Calculated properties

At the DFT (LDA) level, HfGaS2 (R-3m) shows a D(E) averaged from about 0.2 eV below to about 0.2 eV above EF of 0.458 states/eV per atom and a Fermi velocity averaged over the Fermi surface of 5.428 10⁵ m/s.